DFT results

tetragonal (P4mm) BaTiO3(001) sandwiched between short-circuited Pt(001) electrodes, 17 cation planes thick, ending in BaO, at -3% biaxial strain, fcc Pt strained to fit the film, single domain by PBEsol with a finer k-mesh on r2SCAN+rVV10 geometries (remark: the same calculation in HSE06 missed its lab check; an interface reacted) → Schottky barrier for electrons Φ_Bn (P away from the contact) 0.35 eV, n-type Schottky barrier with polarisation pointing towards the interface 0.68 eV, φ_Bp at the interface where P points from the electrode into the film 1.54 eV, φ_Bp at the interface where P points from the film into the electrode 1.21 eV
orthorhombic (Pca2_1) HfO2(001) ferroelectric capacitor with Mo(110) electrodes at zero bias, film thickness 6 cation planes, BCC Mo electrodes strained to the film, sharp interfaces, single domain, cubic fluorite reference for P by LDA on r2SCAN+rVV10 geometries (remark: the same calculation in HSE06 missed its lab check; the film is so thin that its interfaces distort its middle) → Schottky barrier for electrons Φ_Bn (P away from the contact) 1.62 eV, n-type Schottky barrier with polarisation pointing towards the interface 1.81 eV, φ_Bp at the interface where P points from the electrode into the film 2.73 eV, φ_Bp at the interface where P points from the film into the electrode 2.54 eV
tetragonal (P4mm) PbTiO3(001) sandwiched between short-circuited Pt(001) electrodes, 16 cation planes thick, ending in TiO2 below and PbO above, fcc Pt strained to fit the film, abrupt single-domain model, polarized toward the top interface by PBEsol on r2SCAN+rVV10 geometries (remark: the same calculation in HSE06 missed its lab check) → Schottky barrier for electrons Φ_Bn (P away from the contact) 0.79 eV, n-type Schottky barrier with polarisation pointing towards the interface 0.76 eV, φ_Bp at the interface where P points from the electrode into the film 0.91 eV, φ_Bp at the interface where P points from the film into the electrode 0.95 eV
BaTiO3(001) thin-film capacitor (polar tetragonal P4mm phase) with Ni-terminated NiAl(001) electrodes at zero bias (short circuit), 16 cation planes thick, ending in TiO2 below and BaO above, CsCl-type NiAl strained to fit the film, abrupt single-domain model, polarized toward the top interface, reached by spontaneous reversal from the opposite polarity by r2SCAN+rVV10 (remark: the same calculation in HSE06 missed its lab check; a band edge is near the Fermi level in r2SCAN+rVV10, so carriers may spill into the film) → Schottky barrier for electrons Φ_Bn (P away from the contact) 0.30 eV, n-type Schottky barrier with polarisation pointing towards the interface 0.21 eV, φ_Bp at the interface where P points from the electrode into the film 1.92 eV, φ_Bp at the interface where P points from the film into the electrode 2.01 eV
a shorted capacitor of tetragonal (P4mm) BaTiO3 (001) between Ir-ended IrAl(001) electrodes, 16 cation planes thick, ending in TiO2 below and BaO above, CsCl-type IrAl strained to fit the film, abrupt single-domain model, polarized away from the top interface by LDA on r2SCAN+rVV10 geometries (remark: the same calculation in HSE06 missed its lab check; the electrode is strained by up to 6.2%; carriers spilled into the film in r2SCAN+rVV10, so barriers and fields reflect a pinned band edge, not the interface) → Schottky barrier for electrons Φ_Bn (P away from the contact) -0.24 eV, n-type Schottky barrier with polarisation pointing towards the interface -0.14 eV, φ_Bp at the interface where P points from the electrode into the film 2.02 eV, φ_Bp at the interface where P points from the film into the electrode 1.92 eV
orthorhombic (Pca2_1) Hf0.5Zr0.5O2(001) ferroelectric capacitor with W(110) electrodes at zero bias, 8-cation-layer ordered-alloy film, bcc-W electrodes strained to the film lattice, monodomain, sharp interfaces, P relative to cubic fluorite, topmost cation layer fully substituted with Y, 1/2 O vacancies at the top interface per cation in that layer, P pointing toward the top electrode by LDA on r2SCAN+rVV10 geometries (remark: the same calculation in HSE06 missed its lab check) → Schottky barrier for electrons Φ_Bn (P away from the contact) 1.14 eV, n-type Schottky barrier with polarisation pointing towards the interface 0.77 eV, φ_Bp at the interface where P points from the electrode into the film 2.83 eV, φ_Bp at the interface where P points from the film into the electrode 3.20 eV
orthorhombic (Pca2_1) Hf0.5Zr0.5O2(111) ferroelectric capacitor with Ru(0001) electrodes at zero bias, d = 6 cation planes, ordered cation sublattice, hcp Ru strained to be commensurate with the film, one domain, abrupt junctions, P referred to cubic fluorite, added O to outermost cation ratio of 1/4 at the top junction, P↑ (toward the top) by RPBE on r2SCAN+rVV10 geometries (remark: the same calculation in HSE06 missed its lab check) → Schottky barrier for electrons Φ_Bn (P away from the contact) 1.64 eV, n-type Schottky barrier with polarisation pointing towards the interface 1.77 eV, φ_Bp at the interface where P points from the electrode into the film 2.50 eV, φ_Bp at the interface where P points from the film into the electrode 2.37 eV
(001)-oriented SrRuO3/P4mm-PbTiO3/SrRuO3 heterostructure with SrO-terminated electrodes under short-circuit boundary conditions, 17-cation-layer film, TiO2 termination, biaxial epitaxial strain of -1%, SrRuO3 (cubic perovskite) strained to the film lattice, abrupt monodomain model by RPBE on r2SCAN+rVV10 geometries (remark: the same calculation in HSE06 missed its lab check; sensitive to spin; carriers spilled into the film in r2SCAN+rVV10, so barriers and fields reflect a pinned band edge, not the interface) → Schottky barrier for electrons Φ_Bn (P away from the contact) 1.27 eV, n-type Schottky barrier with polarisation pointing towards the interface -0.27 eV, φ_Bp at the interface where P points from the electrode into the film 0.38 eV, φ_Bp at the interface where P points from the film into the electrode 1.92 eV
a shorted capacitor of polar (Pca21) HfO2 (001) between Hf(0001) electrodes, 8 cation planes thick, hcp Hf strained to fit the film, abrupt single-domain model, polarization counted from cubic fluorite by LDA on r2SCAN+rVV10 geometries (remark: the same calculation in HSE06 missed its lab check; the electrode is strained by up to 5.6%) → Schottky barrier for electrons Φ_Bn (P away from the contact) 0.97 eV, n-type Schottky barrier with polarisation pointing towards the interface 1.39 eV, φ_Bp at the interface where P points from the electrode into the film 3.35 eV, φ_Bp at the interface where P points from the film into the electrode 2.94 eV
(001)-oriented SrRuO3/P4mm-KNbO3/SrRuO3 heterostructure with RuO2-terminated electrodes under short-circuit boundary conditions, 17 cation layers, KO-terminated, cubic perovskite SrRuO3 strained to match the film, abrupt interfaces, single domain by PBEsol with a finer k-mesh on r2SCAN+rVV10 geometries (remark: the same calculation in HSE06 missed its lab check; sensitive to spin; a band edge may be pinned at the Fermi level) → Schottky barrier for electrons Φ_Bn (P away from the contact) 0.88 eV, n-type Schottky barrier with polarisation pointing towards the interface 0.08 eV, φ_Bp at the interface where P points from the electrode into the film 0.66 eV, φ_Bp at the interface where P points from the film into the electrode 1.46 eV
NbN/Al0.67Sc0.33N/NbN stack in short circuit ((0001)-oriented wurtzite film, N-terminated (111) electrodes), 8 cation planes in the film, cation-ordered with zigzag chains of the minority species, lattice mismatch taken up by straining the rock-salt NbN, sharp-interface monodomain model by LDA on r2SCAN+rVV10 geometries (remark: the same calculation in HSE06 missed its lab check; the electrode is strained by up to 5.0%; an electrode reconstructed) → Schottky barrier for electrons Φ_Bn (P away from the contact) 1.37 eV, n-type Schottky barrier with polarisation pointing towards the interface 1.25 eV, φ_Bp at the interface where P points from the electrode into the film 1.43 eV, φ_Bp at the interface where P points from the film into the electrode 1.55 eV
HfN/Al0.67Sc0.33N/HfN stack in short circuit ((0001)-oriented wurtzite film, N-terminated (111) electrodes), 8 cation planes in the film, cation-ordered with zigzag chains of the minority species, lattice mismatch taken up by straining the rock-salt HfN, sharp-interface monodomain model by PBEsol with a finer k-mesh on r2SCAN+rVV10 geometries (remark: the same calculation in HSE06 missed its lab check; an electrode reconstructed) → Schottky barrier for electrons Φ_Bn (P away from the contact) 1.64 eV, n-type Schottky barrier with polarisation pointing towards the interface 0.92 eV, φ_Bp at the interface where P points from the electrode into the film 1.00 eV, φ_Bp at the interface where P points from the film into the electrode 1.72 eV
a shorted capacitor of polar (Pca21) Hf0.5Zr0.5O2 (001) between Si-ended CoSi2(001) electrodes, 12 cation planes thick, ordered alloy, fluorite-type CoSi2 strained to fit the film, abrupt single-domain model, polarization counted from cubic fluorite by PBEsol with a finer k-mesh on r2SCAN+rVV10 geometries (remark: the same calculation in HSE06 missed its lab check; the electrode is strained by up to 5.1%) → Schottky barrier for electrons Φ_Bn (P away from the contact) 1.27 eV, n-type Schottky barrier with polarisation pointing towards the interface 1.27 eV, φ_Bp at the interface where P points from the electrode into the film 2.75 eV, φ_Bp at the interface where P points from the film into the electrode 2.75 eV
orthorhombic (Pca2_1) Hf0.5Zr0.5O2(001) ferroelectric capacitor with Mo(110) electrodes at zero bias, 8-cation-layer monodomain ordered-alloy film, abrupt interfaces, body-centered cubic molybdenum strained to match, cubic fluorite as the polarization reference by r2SCAN+rVV10 (remark: the same calculation in HSE06 missed its lab check) → Schottky barrier for electrons Φ_Bn (P away from the contact) 1.63 eV, n-type Schottky barrier with polarisation pointing towards the interface 1.41 eV, φ_Bp at the interface where P points from the electrode into the film 2.98 eV, φ_Bp at the interface where P points from the film into the electrode 3.20 eV
PbTiO3(001) thin-film capacitor (polar tetragonal P4mm phase) with Co-terminated CoAl(001) electrodes at zero bias (short circuit), ferroelectric thickness 17 cation layers, TiO2 terminal planes, CsCl-structure CoAl contacts strained to match the film, ideally abrupt interfaces, one domain by PBEsol with a finer k-mesh on r2SCAN+rVV10 geometries (remark: the same calculation in HSE06 missed its lab check; carriers spilled into the film in r2SCAN+rVV10, so barriers and fields reflect a pinned band edge, not the interface) → Schottky barrier for electrons Φ_Bn (P away from the contact) 0.69 eV, n-type Schottky barrier with polarisation pointing towards the interface -0.21 eV, φ_Bp at the interface where P points from the electrode into the film 0.96 eV, φ_Bp at the interface where P points from the film into the electrode 1.86 eV
a shorted capacitor of tetragonal (P4mm) PbTiO3 (001) between Ir(001) electrodes, 17 cation planes thick, ending in TiO2, fcc Ir strained to fit the film, abrupt single-domain model by PBEsol on r2SCAN+rVV10 geometries (remark: the same calculation in HSE06 missed its lab check; carriers spilled into the film in r2SCAN+rVV10, so barriers and fields reflect a pinned band edge, not the interface) → Schottky barrier for electrons Φ_Bn (P away from the contact) 0.35 eV, n-type Schottky barrier with polarisation pointing towards the interface -0.37 eV, φ_Bp at the interface where P points from the electrode into the film 1.29 eV, φ_Bp at the interface where P points from the film into the electrode 2.02 eV
tetragonal (P4mm) PbTiO3(001) sandwiched between short-circuited Pd(001) electrodes, 16 cation planes thick, ending in TiO2 below and PbO above, fcc Pd strained to fit the film, abrupt single-domain model, polarized away from the top interface by PBEsol on r2SCAN+rVV10 geometries (remark: the same calculation in HSE06 missed its lab check; carriers spilled into the film in r2SCAN+rVV10, so barriers and fields reflect a pinned band edge, not the interface) → Schottky barrier for electrons Φ_Bn (P away from the contact) 1.22 eV, n-type Schottky barrier with polarisation pointing towards the interface -0.11 eV, φ_Bp at the interface where P points from the electrode into the film 0.37 eV, φ_Bp at the interface where P points from the film into the electrode 1.70 eV
a shorted capacitor of polar (Pca21) Hf0.5Zr0.5O2 (001) between Ti-ended TiN(111) electrodes, 8 cation planes thick, ordered alloy, rock-salt TiN strained to fit the film, abrupt single-domain model, polarization counted from cubic fluorite, with 1/2 F added for each outermost cation at its top interface, polarized away from the top interface by PBEsol on r2SCAN+rVV10 geometries (remark: the same calculation in HSE06 missed its lab check) → Schottky barrier for electrons Φ_Bn (P away from the contact) 0.47 eV, n-type Schottky barrier with polarisation pointing towards the interface 0.47 eV, φ_Bp at the interface where P points from the electrode into the film 3.56 eV, φ_Bp at the interface where P points from the film into the electrode 3.56 eV
w-Al0.67Sc0.33N(0001) capacitor (Pt(111) electrodes, shorted, V = 0), 8 cation planes thick, ordered alloy with zigzag chains of the rarer cation, fcc Pt strained to fit the film, abrupt single-domain model, with 1/3 N added for each outermost cation at its top interface, polarized away from the top interface by spin-polarized r2SCAN+rVV10 on geometries relaxed without spin (remark: the same calculation in HSE06 missed its lab check) → Schottky barrier for electrons Φ_Bn (P away from the contact) 2.26 eV, n-type Schottky barrier with polarisation pointing towards the interface 2.13 eV, φ_Bp at the interface where P points from the electrode into the film 1.02 eV, φ_Bp at the interface where P points from the film into the electrode 1.16 eV
(001)-oriented SrMoO3/P4mm-PbZr0.5Ti0.5O3/SrMoO3 heterostructure with MoO2-terminated electrodes under short-circuit boundary conditions, 17 cation planes thick, ending in PbO, ordered alloy, cubic perovskite SrMoO3 strained to fit the film, abrupt single-domain model by HSE06 band edges on the r2SCAN+rVV10 line-up (remark: this method missed its lab check; sensitive to spin; carriers spilled into the film in r2SCAN+rVV10, so barriers and fields reflect a pinned band edge, not the interface) → Schottky barrier for electrons Φ_Bn (P away from the contact) 1.08 eV, n-type Schottky barrier with polarisation pointing towards the interface -0.15 eV, φ_Bp at the interface where P points from the electrode into the film 2.46 eV, φ_Bp at the interface where P points from the film into the electrode 3.70 eV
IrAl(110)/FE-HfO2(001) (Pca2_1)/IrAl(110) junction at zero bias (short circuit), 8-cation-layer monodomain film, abrupt interfaces, CsCl-type IrAl electrodes strained to match, cubic fluorite as the polarization reference by HSE06 band edges on the r2SCAN+rVV10 line-up (remark: this method missed its lab check; sensitive to the k-mesh) → Schottky barrier for electrons Φ_Bn (P away from the contact) 2.98 eV, n-type Schottky barrier with polarisation pointing towards the interface 2.97 eV, φ_Bp at the interface where P points from the electrode into the film 3.17 eV, φ_Bp at the interface where P points from the film into the electrode 3.18 eV
(001)-oriented SrRuO3/P4mm-BaTiO3/SrRuO3 heterostructure with RuO2-terminated electrodes under short-circuit boundary conditions, 17-cation-layer film, BaO termination, biaxial epitaxial strain of -1%, SrRuO3 (cubic perovskite) strained to the film lattice, abrupt monodomain model by LDA on r2SCAN+rVV10 geometries (remark: the same calculation in HSE06 missed its lab check; sensitive to spin; a band edge is near the Fermi level in r2SCAN+rVV10, so carriers may spill into the film) → Schottky barrier for electrons Φ_Bn (P away from the contact) 0.82 eV, n-type Schottky barrier with polarisation pointing towards the interface -0.06 eV, φ_Bp at the interface where P points from the electrode into the film 0.96 eV, φ_Bp at the interface where P points from the film into the electrode 1.84 eV
TiN/Al0.67Sc0.33N/TiN stack in short circuit ((0001)-oriented wurtzite film, Ti-terminated (111) electrodes), 12 cation planes in the film, cation-ordered with zigzag chains of the minority species, lattice mismatch taken up by straining the rock-salt TiN, sharp-interface monodomain model by PBEsol on r2SCAN+rVV10 geometries (remark: the same calculation in HSE06 missed its lab check; the electrode is strained by up to 5.6%) → Schottky barrier for electrons Φ_Bn (P away from the contact) 0.52 eV, n-type Schottky barrier with polarisation pointing towards the interface 1.47 eV, φ_Bp at the interface where P points from the electrode into the film 2.36 eV, φ_Bp at the interface where P points from the film into the electrode 1.41 eV
a shorted capacitor of wurtzite Al0.67Sc0.33N (0001) between Al(111) electrodes, 6 cation planes thick, ordered alloy with zigzag chains of the rarer cation, fcc Al strained to fit the film, abrupt single-domain model by TASK on r2SCAN+rVV10 geometries (remark: the same calculation in HSE06 missed its lab check; the film is so thin that its interfaces distort its middle; an electrode reconstructed) → Schottky barrier for electrons Φ_Bn (P away from the contact) 1.24 eV, n-type Schottky barrier with polarisation pointing towards the interface 1.48 eV, φ_Bp at the interface where P points from the electrode into the film 2.67 eV, φ_Bp at the interface where P points from the film into the electrode 2.43 eV
a shorted capacitor of wurtzite AlN (0001) between Cu(110) electrodes, 8 cation planes thick, fcc Cu strained to fit the film, abrupt single-domain model by PBEsol with a finer k-mesh on r2SCAN+rVV10 geometries (remark: the same calculation in HSE06 missed its lab check) → Schottky barrier for electrons Φ_Bn (P away from the contact) 3.18 eV, n-type Schottky barrier with polarisation pointing towards the interface 2.12 eV, φ_Bp at the interface where P points from the electrode into the film 1.00 eV, φ_Bp at the interface where P points from the film into the electrode 2.07 eV
a shorted capacitor of wurtzite AlN (0001) between Ni-ended NiAl(001) electrodes, 8 cation planes thick, CsCl-type NiAl strained to fit the film, abrupt single-domain model by RPBE on r2SCAN+rVV10 geometries (remark: the same calculation in HSE06 missed its lab check; the electrode is strained by up to 6.0%) → Schottky barrier for electrons Φ_Bn (P away from the contact) 2.96 eV, n-type Schottky barrier with polarisation pointing towards the interface 2.40 eV, φ_Bp at the interface where P points from the electrode into the film 1.36 eV, φ_Bp at the interface where P points from the film into the electrode 1.92 eV
TiN/Ga0.67Sc0.33N/TiN stack in short circuit ((0001)-oriented wurtzite film, Ti-terminated (111) electrodes), 8 cation monolayers, zigzag-chain minority-cation order, rs-TiN epitaxially strained to the film, single-domain state by RPBE on r2SCAN+rVV10 geometries (remark: the same calculation in HSE06 missed its lab check; an interface reacted) → Schottky barrier for electrons Φ_Bn (P away from the contact) 1.22 eV, n-type Schottky barrier with polarisation pointing towards the interface 0.53 eV, φ_Bp at the interface where P points from the electrode into the film 1.92 eV, φ_Bp at the interface where P points from the film into the electrode 2.61 eV
shorted ferroelectric capacitor of (001)-oriented HfO2 (space group Pca2_1) with VO2-terminated SrVO3(001) electrodes, 8 cation planes thick, cubic perovskite SrVO3 strained to fit the film, abrupt single-domain model, polarization counted from cubic fluorite by PBEsol on r2SCAN+rVV10 geometries (remark: the same calculation in HSE06 missed its lab check; the electrode is strained by up to 7.2%; an electrode reconstructed; sensitive to spin) → Schottky barrier for electrons Φ_Bn (P away from the contact) 2.19 eV, n-type Schottky barrier with polarisation pointing towards the interface 2.76 eV, φ_Bp at the interface where P points from the electrode into the film 2.23 eV, φ_Bp at the interface where P points from the film into the electrode 1.66 eV
(001)-oriented SrMoO3/P4mm-KNbO3/SrMoO3 heterostructure with SrO-terminated electrodes under short-circuit boundary conditions, 17 cation layers, NbO2-terminated, cubic perovskite SrMoO3 strained to match the film, abrupt interfaces, single domain by r2SCAN+rVV10 (remark: the same calculation in HSE06 missed its lab check; sensitive to the k-mesh; carriers spilled into the film in r2SCAN+rVV10, so barriers and fields reflect a pinned band edge, not the interface; rough, as the potential in the film isn't linear) → Schottky barrier for electrons Φ_Bn (P away from the contact) -0.38 eV, n-type Schottky barrier with polarisation pointing towards the interface -0.38 eV, φ_Bp at the interface where P points from the electrode into the film 2.33 eV, φ_Bp at the interface where P points from the film into the electrode 2.33 eV
a shorted capacitor of tetragonal (P4mm) BaTiO3 (001) between Rh(001) electrodes, 17 cation planes thick, ending in BaO, fcc Rh strained to fit the film, abrupt single-domain model by TASK on r2SCAN+rVV10 geometries (remark: the same calculation in HSE06 missed its lab check) → Schottky barrier for electrons Φ_Bn (P away from the contact) 0.48 eV, n-type Schottky barrier with polarisation pointing towards the interface 0.84 eV, φ_Bp at the interface where P points from the electrode into the film 2.15 eV, φ_Bp at the interface where P points from the film into the electrode 1.79 eV
w-AlN(0001) capacitor (Mo(110) electrodes, shorted, V = 0), MFM stack with abrupt interfaces, single-domain FE of 6 cation layers, BCC molybdenum strained to the FE lattice by HSE06 band edges on the r2SCAN+rVV10 line-up (remark: this method missed its lab check; the film is so thin that its interfaces distort its middle) → Schottky barrier for electrons Φ_Bn (P away from the contact) 2.37 eV, n-type Schottky barrier with polarisation pointing towards the interface 3.02 eV, φ_Bp at the interface where P points from the electrode into the film 3.32 eV, φ_Bp at the interface where P points from the film into the electrode 2.68 eV
a shorted capacitor of wurtzite ZnO (0001) between Pd(111) electrodes, 8 cation planes thick, fcc Pd strained to fit the film, abrupt single-domain model by HSE06 band edges on the r2SCAN+rVV10 line-up (remark: this method missed its lab check; sensitive to spin; a band edge is near the Fermi level in r2SCAN+rVV10, so carriers may spill into the film) → Schottky barrier for electrons Φ_Bn (P away from the contact) 0.60 eV, n-type Schottky barrier with polarisation pointing towards the interface 0.72 eV, φ_Bp at the interface where P points from the electrode into the film 1.95 eV, φ_Bp at the interface where P points from the film into the electrode 1.83 eV